Computed values

B2 Ca1 N1 Rh2 (space group I4/mmm) by anisotropic Eliashberg theory in PBEsol => T_c (aniso. Eliashberg) 0.2 K
Nb2 Pd1 (space group Fmmm), wavelength: 633, thickness: 10 by PBEsol, for the best-conducting or the mean polarisation => lowest plasmon energy (best-conducting or mean polarization) 12.26 eV
Al1 Si3 Sr1 (space group I4mm), wavelength: 300, thickness: 10 by PBEsol, for the best-conducting or the mean polarisation => lowest plasmon energy (best-conducting or mean polarization) 14.06 eV
β-bismuth(I) iodide, temperature: 600, bands: hse06, doping: 20 by Boltzmann transport with scattering in proportion to the density of states (r²SCAN's bands fitted to HSE06's, without spin-orbit coupling) => thermopower at 600 K for electron doping of 10²⁰ cm⁻³ in the DOS scattering model -47 uV/K, Seebeck coefficient at 600 K and a hole concentration of 10²⁰ cm⁻³ (scattering rate proportional to the DOS) 150 uV/K
C1 Mo2 Sc1 (space group I4/mmm) by the learned potential PET-MAD, at its own relaxed structure and not DFT's => volume of the structure optimised with an ML potential alone 14.63 Å3/atom, formation energy (MLIP relaxation, no DFT) -0.349 eV per atom, ML-predicted energy above hull at the ML-relaxed geometry -18 meV per atom
Br6 Cs2 Ge1 Pb1 (space group Fm-3m) by hybrid DFT (HSE06) => calculated E_gap 1.49 eV
Ca2 H2 Te3 (space group R-3m) by r²SCAN+rVV10 => net spin moment 0.00 Bohr magnetons per atom
Sb3AsO2S4 (space group P1) by r²SCAN+D4 => DOS effective mass of electrons m_de 0.88 mₑ, smallest splitting between the lowest and next conduction bands near the conduction band minimum 0.80 eV, smallest principal value of the conduction-band effective mass tensor 0.19 mₑ, maximum directional electron effective mass 4.06 mₑ, energy separation to the next conduction band at the CBM 0.91 eV, hole DOS mass 1.50 mₑ